[DFT-HSE06] an O vacancy with added N near the interface of amorphous La2O3 on amorphous SiO2, 1.8 Å into the amorphous La2O3 from interface 1 (remark: one site in one model; the passivant doesn't stay bonded at the defect; the defect moves or rebonds away from this site; includes a wider rearrangement of the stack; an unsure charge correction; its depth differs with its charge; this method missed its lab check): transition level above valence band of amorphous La2O3 (+5/+4) = 2.23 eV
[DFT-r2SCAN] carbon vacancy close to the interface between a SiO2 overlayer and 4H-SiC(1-100), 0.2 Å into the 4H-SiC from interface 1, at a site bonded to 1 O + 3 Si (remark: one site in one model; the defect moves or rebonds away from this site; its rebonding leaves an atom further out short of a bond; the same calculation in HSE06 missed its lab check): effective correlation energy U (charge +1) = 1.99 eV, effective correlation energy U (charge 0) = 2.18 eV
[DFT-r2SCAN] boron nitride in No. 216, brittle cleavage parallel to the (111) crystallographic plane, cut between atomic planes 1.56 Å apart, with B outermost on one side and N on the other: traction (at a rigid opening of 1.05 Å) = 76.1 GPa, traction (at a rigid opening of 1.4 Å) = 40.0 GPa, traction (at a rigid opening of 1.9 Å) = 19.4 GPa, traction (at a rigid opening of 2.6 Å) = 7.05 GPa, traction (at a rigid opening of 3.6 Å) = 0.74 GPa
[DFT-r2SCAN] amorphous Ga-Zn oxide (Ga:Zn = 5:1), O atom (bonded to 3 Ga; 3.89 Å from the defect) at an O vacancy with one H 2.4 Å away (charge -1; as H on metal; the missing O was bonded to 2 Ga and 1 Zn; the metals nearest to the vacant site are Ga at 1.5 Å, Zn at 1.7 Å, Ga at 2.1 Å, Ga at 2.6 Å and Ga at 2.9 Å) (remark: not checked against measurements; a learned potential made the glass; metals trap two of the electrons; without the cell's charged background, about 0.2 eV higher per unit of positive charge; with the core hole its sign may differ): initial-state O 1s binding-energy shift (relative to its element's mean in the defect-free film) = 0.16 eV, initial-state O 1s binding-energy shift (relative to the same atom without the defect) = 0.01 eV
[RPBE] Ru substituting for Al at the Σ3 (111)[1-10] symmetric tilt grain boundary in CsCl-type NiAl, 1.76 solute atoms per nm² (remark: not checked against measurements): segregation energy from the same sort of site in bulk NiAl (negative if bound) (most stable site) = -0.47 eV
[r²SCAN+rVV10] monoclinic HfO2, space group P21/c, with Mg on 6.25% and Nb on 12.5% of cation sites, stress-free, one quasi-random Hf26Nb4Mg2O64 cell: mean static permittivity (at fixed strain) = 18.7, lowest principal static permittivity (at fixed strain) = 15.3, middle principal static permittivity (at fixed strain) = 19.5, highest principal static permittivity (at fixed strain) = 21.4
[rev-vdW-DF2] otherwise H-covered Si(110), band of the Si-H stretch of SiH bonded to three Si (3 modes per cell) beside the reacting site before the step SiHCl3(g) → SiHCl2* + Cl* (at two bonded surface atoms (bare Si and bare Si)), 1.3 nm² cell: harmonic wavenumber (intensity-weighted mean) = 2074 cm-1
[DFT-PBEsol] individual Ni atom on the (100) surface of Ta (remark: the same calculation in r2SCAN+rVV10 missed its lab check on barriers): hopping diffusion barrier in the easiest direction = 1.321 eV, barrier for exchange with a surface atom = 1.766 eV
[ωB97M-V//r²SCAN+rVV10 with a CCSD(T) cluster correction] otherwise H-terminated diamond (110) surface, reaction H(g) + CH3* → CH2* + H2(g) (abstraction by a radical) at a surface C atom, a neighbouring C bears H, 1.07 nm² cell (remark: not checked against measurements): adsorption energy before reaction (negative if bound) = 0.02 eV, reaction energy (from the separated reactants to the separated products) = -0.42 eV, reaction energy (from the separated reactants to the adsorbed products, before desorption) = -0.49 eV, desorption energy of the gaseous product = 0.07 eV
[r²SCAN with half a core hole] a-In-Ga-O (cation ratio In:Ga = 1:5), O atom (of a hydroxyl; neighbours Ga at 1.87 Å (which has 5 O), In at 2.19 Å (5 O); H at 0.978 Å; 0.98 Å from the defect) at interstitial H (charge +1; as a hydroxyl; nearest metals Ga at 2.4 Å, Ga at 2.5 Å, In at 2.7 Å, Ga at 2.8 Å and Ga at 3.0 Å), 1 eV broadening, energy scale calibrated to ZnO's measured peak (remark: not checked against measurements; a learned potential made the glass): peak cross-section of the O K-edge absorption (the only peak) = 1.71 Mb
[PBEsol on HSE06 geometries] disilicon dinitride oxide in No. 36, C–P complex (CN–PSi), charge -1, spin 1/2, about C1 symmetry, nucleus: Si with 1 O at 1.63 Å and 3 N at 1.73 to 1.75 Å, 2.99 Å from the atom with the most spin (remark: this charge is never the stable one; the isotropic part lacks core polarization): isotropic ²⁹Si hyperfine coupling a = 5.11 MHz, axial ²⁹Si hyperfine coupling b (A∥ = a + 2b) = -1.32 MHz
[r²SCAN+rVV10] Si2Cl6 adsorbed on aminated monoclinic HfO2(001), with 3.8 bridging NH2 and 3.8 bridging OH per nm², coverage 0.95 per nm², intact (remark: not checked against measurements; the surface is metastable, as it has a lower form): adsorption energy (negative if bound) = -1.67 eV
[transition-state theory on r²SCAN+rVV10] individual Zr atom on the (211) surface of Mo (remark: this method missed its lab check on barriers; the slab's magnetism may be an artefact): rate per path of hopping in the second easiest direction (25 °C) = 6.2e-30 s⁻¹, rate per path of hopping in the second easiest direction (100 °C) = 1.6e-21 s⁻¹, rate per path of hopping in the second easiest direction (250 °C) = 6.6e-12 s⁻¹, rate per path of hopping in the second easiest direction (400 °C) = 1.4e-06 s⁻¹
[B2GP-PLYP-D3(BJ)//ωB97X-D3(BJ)] gaseous SiCl3(iPr-amd), name: trichloro(N,N'-diisopropylacetamidinato)silane (remark: not checked against measurements): vertical ionization energy = 8.71 eV, adiabatic ionization energy = 8.29 eV, adiabatic electron affinity = 0.31 eV, anion vertical detachment energy = 1.68 eV
[optB88-vdW//rev-vdW-DF2] Langmuir–Hinshelwood step RuCl2(CO)3(a) + Al(a) → RuCl(CO)3(a) + AlCl(a) on the Al/Ru-terminated (110) face of RuAl (remark: the same calculation in rev-vdW-DF2 missed its lab check): activation barrier from the separately adsorbed reactants = 0.38 eV
[HSE06 at r²SCAN's lattice] hexagonal lanthanum oxide, Si at the La position (SiLa), charge +1, nearly C3v symmetry, local vibrational mode: the 3rd highest of 3, mainly a stretch of O-Si (remark: its lab check passed, but had no case like this): harmonic wavenumber = 787 cm-1